crystal & space group & case & theory & remark & result \\
\hline
hafnium trisulphide & P2$_1$/m & ε_[010] = -4.5%, uniaxial & r²SCAN+D3(BJ) & - & volume 19.7 Å³ per atom \\
Rb2LiIrBr6 & P-3m1 & +2.4% biaxial strain in the (11-20) plane & r2SCAN & - & static dielectric constant κ 7.7 \\
ScZr4Mg & Cmmm & - & PBEsol & - & lowest optical-branch frequency at the BZ center (negative for an imaginary mode) 31.84 cm^-1 \\
ScTiRe4 & F-43m & - & SOGGA & - & average DOS within approximately ±0.4 eV of the Fermi level 0.902 states/eV per atom \\
CdIr$_3$ & Imm2 & - & HSE12 & - & volume 14.9 Å³ per atom \\
N$_4$I$_3$BrCl$_4$ & P$\bar{1}$ & - & r²SCAN+D3(BJ) & - & formation energy -0.24 eV per atom \\
SnMoS3Te & P3m1 & - & HSE06 & doubtful & calculated min. direct gap 1.332 eV \\
SrHgO$_2$ & P6$_3$/mmc & - & PBEsol & - & formation energy -1.75 eV per atom \\
FeRhSi$_2$ & P4/mmm & - & mBEEF & - & volume 11.6 Å³ per atom \\
RuCu$_2$Ag & F$\bar{4}$3m & - & r2SCAN & - & formation energy 0.50 eV per atom \\
Ti$_2$AlC & R$\bar{3}$m & -1.5% (11$\bar{2}$0) biaxial strain & AM05 & - & average DOS within approximately ±0.2 eV of the Fermi level 0.366 states/eV per atom; ⟨v$_F$⟩ 3.921 10⁵ m/s; E(ε) − E(0) 6.706 meV per atom; mean biaxial stress (tension positive) -5.257 GPa \\
K$_2$AlF$_6$ & P$\bar{3}$m1 & - & LDA & - & calculated band gap E$_g$ 0.00 eV \\